Calculated properties

Task: estimate the r2SCAN+rVV10 result for triclinic PdSeIBr (P-1).
Answer: calculated E_gap 0.70 eV

Task: estimate the HSE result for La2MgSn2 (P4/mbm).
Answer: calculated E_gap 0.00 eV

Task: estimate the r²SCAN result for trigonal Ga2In2Au4Ca3 (P-3m1).
Answer: calculated E_gap 0.00 eV

Task: estimate the r2SCAN+rVV10 result for Gd2PIBr (P3m1).
Answer: calculated E_gap 0.00 eV

Task: estimate the HSE result for rhombohedral KRbCl2 (R-3m).
Answer: calculated E_gap 6.45 eV

Task: estimate the HSE result for Sr5Ir3O12 (P-62m).
Answer: calculated E_gap 0.00 eV

Task: estimate the HSE result for TiRh4Zn2Sn (P4/mmm).
Answer: calculated E_gap 0.00 eV

Q: What does r2SCAN+rVV10 give for triclinic C13H13N3O6 (P-1)?
A: The calculated E_gap is 2.67 eV.